DFT-r2SCAN predicts that CaAu2 (space group Imma) has an interband part of Im ε(ω) at a photon energy of 3 eV of 6.9 and an interband part of Im ε(ω) at a photon energy of 5 eV of 5.2. DFT-r2SCAN gives NiPt2Ag (space group R3m) an interband part of Im ε(ω) at a photon energy of 3 eV of 12 and an interband part of Im ε(ω) at a photon energy of 5 eV of 5.1. DFT-r2SCAN gives CaAgAu2Al2 (space group P-3m1) an interband part of Im ε(ω) at a photon energy of 0.5 eV of 61, an interband part of Im ε(ω) at a photon energy of 0.75 eV of 46, an interband part of Im ε(ω) at a photon energy of 1 eV of 27, an interband part of Im ε(ω) at a photon energy of 1.25 eV of 20, an interband part of Im ε(ω) at a photon energy of 1.5 eV of 14 and an interband part of Im ε(ω) at a photon energy of 2 eV of 13. DFT-r2SCAN predicts that Hf4VBi2 (space group I4/mcm) has an interband part of Im ε(ω) at a photon energy of 0.5 eV of 24, an interband part of Im ε(ω) at a photon energy of 0.75 eV of 18, an interband part of Im ε(ω) at a photon energy of 1 eV of 19, an interband part of Im ε(ω) at a photon energy of 1.25 eV of 19, an interband part of Im ε(ω) at a photon energy of 1.5 eV of 23 and an interband part of Im ε(ω) at a photon energy of 2 eV of 25. DFT-r2SCAN gives YAu4In (space group Cmmm) an interband part of Im ε(ω) at a photon energy of 0.5 eV of 47, an interband part of Im ε(ω) at a photon energy of 0.75 eV of 47, an interband part of Im ε(ω) at a photon energy of 1 eV of 44, an interband part of Im ε(ω) at a photon energy of 1.25 eV of 34, an interband part of Im ε(ω) at a photon energy of 1.5 eV of 27 and an interband part of Im ε(ω) at a photon energy of 2 eV of 20. DFT-r2SCAN predicts that NiPd2Sb2 (space group Ibam) has an interband part of Im ε(ω) at a photon energy of 3 eV of 13 and an interband part of Im ε(ω) at a photon energy of 5 eV of 7.2. r2SCAN+U gives BiU3O4 (space group P4/mmm) an interband part of Im ε(ω) at a photon energy of 3 eV of 5.0 and an interband part of Im ε(ω) at a photon energy of 5 eV of 6.1. DFT-r2SCAN predicts that Sc4RhIr2 (space group R-3m) has an interband part of Im ε(ω) at a photon energy of 0.5 eV of 31, an interband part of Im ε(ω) at a photon energy of 0.75 eV of 28, an interband part of Im ε(ω) at a photon energy of 1 eV of 33, an interband part of Im ε(ω) at a photon energy of 1.25 eV of 30, an interband part of Im ε(ω) at a photon energy of 1.5 eV of 30 and an interband part of Im ε(ω) at a photon energy of 2 eV of 20. r2SCAN+rVV10 gives La4Sb2PSe (space group P2/m) an interband part of Im ε(ω) at a photon energy of 0.5 eV of 1.2, an interband part of Im ε(ω) at a photon energy of 0.75 eV of 0.48, an interband part of Im ε(ω) at a photon energy of 1 eV of 0.73, an interband part of Im ε(ω) at a photon energy of 1.25 eV of 2.4, an interband part of Im ε(ω) at a photon energy of 1.5 eV of 5.4 and an interband part of Im ε(ω) at a photon energy of 2 eV of 7.2. DFT-r2SCAN predicts that Ba2Rh2Ge (space group C2/c) has an interband part of Im ε(ω) at a photon energy of 0.5 eV of 31, an interband part of Im ε(ω) at a photon energy of 0.75 eV of 25, an interband part of Im ε(ω) at a photon energy of 1 eV of 31, an interband part of Im ε(ω) at a photon energy of 1.25 eV of 22, an interband part of Im ε(ω) at a photon energy of 1.5 eV of 17 and an interband part of Im ε(ω) at a photon energy of 2 eV of 17. DFT-r2SCAN gives AgAu4Sb (space group Cmmm) an interband part of Im ε(ω) at a photon energy of 0.5 eV of 53, an interband part of Im ε(ω) at a photon energy of 0.75 eV of 40, an interband part of Im ε(ω) at a photon energy of 1 eV of 30, an interband part of Im ε(ω) at a photon energy of 1.25 eV of 29, an interband part of Im ε(ω) at a photon energy of 1.5 eV of 25 and an interband part of Im ε(ω) at a photon energy of 2 eV of 23. DFT-r2SCAN predicts that Ce6Mg23C (space group Fm-3m) has an interband part of Im ε(ω) at a photon energy of 0.5 eV of 106, an interband part of Im ε(ω) at a photon energy of 0.75 eV of 82, an interband part of Im ε(ω) at a photon energy of 1 eV of 53, an interband part of Im ε(ω) at a photon energy of 1.25 eV of 41, an interband part of Im ε(ω) at a photon energy of 1.5 eV of 30 and an interband part of Im ε(ω) at a photon energy of 2 eV of 18. DFT-r2SCAN gives LaPt3Ga2 (space group P6/mmm) an interband part of Im ε(ω) at a photon energy of 0.5 eV of 38, an interband part of Im ε(ω) at a photon energy of 0.75 eV of 43, an interband part of Im ε(ω) at a photon energy of 1 eV of 29, an interband part of Im ε(ω) at a photon energy of 1.25 eV of 19, an interband part of Im ε(ω) at a photon energy of 1.5 eV of 12 and an interband part of Im ε(ω) at a photon energy of 2 eV of 12. DFT-r2SCAN predicts that Nb6NiRu5 (space group C2/m) has an interband part of Im ε(ω) at a photon energy of 0.5 eV of 107, an interband part of Im ε(ω) at a photon energy of 0.75 eV of 60, an interband part of Im ε(ω) at a photon energy of 1 eV of 46, an interband part of Im ε(ω) at a photon energy of 1.25 eV of 42, an interband part of Im ε(ω) at a photon energy of 1.5 eV of 42 and an interband part of Im ε(ω) at a photon energy of 2 eV of 37. r2SCAN+U gives BiCr2TiO8 (space group Cmmm) an interband part of Im ε(ω) at a photon energy of 0.5 eV of 9.4, an interband part of Im ε(ω) at a photon energy of 0.75 eV of 4.7, an interband part of Im ε(ω) at a photon energy of 1 eV of 2.2, an interband part of Im ε(ω) at a photon energy of 1.25 eV of 1.9, an interband part of Im ε(ω) at a photon energy of 1.5 eV of 1.3 and an interband part of Im ε(ω) at a photon energy of 2 eV of 2.9. DFT-r2SCAN predicts that Li4Cu2GaGe (space group P-4m2) has an interband part of Im ε(ω) at a photon energy of 3 eV of 1.8 and an interband part of Im ε(ω) at a photon energy of 5 eV of 8.0.